First-principles data

Task: estimate the scalar-relativistic PBE0 result for a neutral Sc atom interacting with a neutral Pb atom in vacuum (energies in the center-of-mass system, classical scattering by the repulsive branch of the lowest state identified) (remark: not checked against measurements).
Answer: momentum-transfer cross section (at 100 eV) 5.00 Å², momentum-transfer cross section (at 300 eV) 3.03 Å², momentum-transfer cross section (at 1000 eV) 1.63 Å² and momentum-transfer cross section (at 3000 eV) 0.855 Å²

Q: What does scalar-relativistic LDA give for a neutral Ti atom interacting with a neutral In atom in vacuum (energies in the center-of-mass system, classical scattering by the repulsive branch of the lowest state identified) (remark: not checked against measurements)?
A: The momentum-transfer cross section (at 100 eV) is 4.40 Å², the momentum-transfer cross section (at 300 eV) is 2.65 Å², the momentum-transfer cross section (at 1000 eV) is 1.41 Å² and the momentum-transfer cross section (at 3000 eV) is 0.723 Å².